Computed values

K2Pb2Te3 (space group Pnma), (001) surface / r2SCAN+rVV10 / surface formation energy 0.26 J/m²
K3SbSeS3 (space group R3c), (11-20) surface / DFT-r2SCAN / surface formation energy 0.24 J/m²
Sc3Mn4Ge4 (space group Immm), (121) surface / DFT-r2SCAN / surface formation energy 1.22 J/m²
Zr2Ta2C3 (space group C2/m), (201) surface / DFT-r2SCAN / surface formation energy 2.48 J/m²
Lu12Y11NbO26(O2)11 (space group P1), (001) surface / DFT-r2SCAN / surface formation energy 1.08 J/m²
Al12Si (space group Im-3), (301) surface / DFT-r2SCAN / surface formation energy 0.91 J/m²
KLaMo2O8 (space group C2/m), (110) surface / r2SCAN+rVV10 / surface formation energy 0.62 J/m²
beta-NaFeO2-type zinc germanium nitride, (110) surface / r2SCAN+rVV10 (remark: may be polar) / surface formation energy 2.18 J/m²
Sc2OsRh (space group Fm-3m), (211) surface / DFT-PBEsol / surface formation energy 2.36 J/m²
Mg3Cu3Ga8 (space group Immm), (100) surface / DFT-r2SCAN / surface formation energy 0.92 J/m²
platinum(IV) sulfide (space group P-3m1), (0001) surface / r2SCAN+rVV10 / surface formation energy 0.20 J/m²
CNGS (space group P321), (21-31) surface / DFT-r2SCAN / surface formation energy 1.22 J/m²
Ca2Ni3O8 (space group C2/m), (110) surface, no spin / r2SCAN+rVV10 (remark: may be polar) / surface formation energy 1.71 J/m²
Ti3CBi (space group Cmcm), (010) surface / r2SCAN+rVV10 / surface formation energy 1.32 J/m²
HgPb4 (space group R-3m), (0001) surface / DFT-r2SCAN / surface formation energy 0.25 J/m²
SrMn2F6 (space group P-31m), (10-11) surface / r2SCAN+U / surface formation energy 0.49 J/m²
Pb4TiO10 (space group P-1), (112) surface / DFT-r2SCAN / surface formation energy 0.80 J/m²
half-Heusler ScPdSb, (110) surface / DFT-r2SCAN / surface formation energy 1.32 J/m²
CaRh3P2 (space group C2/m), (100) surface / DFT-r2SCAN / surface formation energy 1.40 J/m²
L10 PtZn, (100) surface / DFT-r2SCAN / surface formation energy 1.81 J/m²
antiperovskite Nd3TlN, (211) surface / DFT-r2SCAN / surface formation energy 1.20 J/m²
Li4Zr3O8 (space group P2/c), (012) surface / DFT-r2SCAN / surface formation energy 1.10 J/m²
monoclinic Ba2BiTaO6, (111) surface / DFT-r2SCAN / surface formation energy 0.56 J/m²
Zr3Pd3Sb4 (space group I-43d), (100) surface / r2SCAN+rVV10 (remark: may be polar) / surface formation energy 1.50 J/m²
beta-gallium(II) selenide, (0001) surface / r2SCAN+rVV10 / surface formation energy 0.13 J/m²
Sb4Se3S3 (space group Pmc21), (001) surface / r2SCAN+rVV10 / surface formation energy 0.23 J/m²
CuTa2Te4 (space group Pm), (10-1) surface / DFT-r2SCAN / surface formation energy 0.28 J/m²
TiNb2O6 (space group P321), (12-31) surface / DFT-r2SCAN / surface formation energy 1.15 J/m²
Zr6NiSn2 (space group P-62m), (10-11) surface, spin-paired calculation / DFT-r2SCAN / surface formation energy 1.76 J/m²
LiMgCuAl (space group F-43m), (111) surface / DFT-r2SCAN / surface formation energy 1.01 J/m²
HfTi2C (space group Cmmm), (130) surface / DFT-r2SCAN / surface formation energy 2.11 J/m²
SrAg2GeSe4 (space group I222), (100) surface / r2SCAN+rVV10 / surface formation energy 0.43 J/m²